Computed values

ordered Sn$_{0.5}$Si$_{0.5}$C (space group #186) by PET-OMat-S (machine-learned potential) → lowest zone-center optical phonon frequency (negative if imaginary) 83.34 cm⁻¹
SiGe (space group I-4m2), -2.4% biaxial strain in the (001) plane, other dimensions held by PBEsol → mean nearest-neighbor separation 2.352 angstrom, min. Si–1NN distance 2.333 angstrom, maximum distance from Si to its first-shell neighbors 2.360 angstrom